r2SCAN on HSE06 geometries run on monoclinic hafnium oxide [P2_1/c], Ti_i, charge -1, spin 1/2, about C1 symmetry, nucleus: O with 1 Ti at 2.15 Å and 4 Hf at 2.15 to 2.27 Å, 2.15 Å from the atom with the most spin (remark: in a test radical the isotropic part was over 25% off the all-electron value) finished: Fermi contact hyperfine coupling a_iso of ¹⁷O = -11.3 MHz, axial component of the ¹⁷O hyperfine tensor, (A∥ − A_iso)/2 = -0.75 MHz
HSE06 hybrid DFT run on alpha-quartz SiO2 [P3221], F on O's site next to interstitial H, charge +1, spin 1/2, about C1 symmetry, nucleus: O with 2 Si at 1.61 to 1.62 Å, 2.27 Å from the atom with the most spin (remark: this charge is never the stable one) finished: Fermi contact hyperfine coupling a_iso of ¹⁷O = -15.6 MHz, axial component of the ¹⁷O hyperfine tensor, (A∥ − A_iso)/2 = -5.63 MHz, ¹⁷O NQCC = -5.36 MHz, asymmetry parameter η = 0.10, Voronoi spin population of the atom = 0.029 electrons, integrated s spin density inside the atomic PAW sphere = 0.002 electrons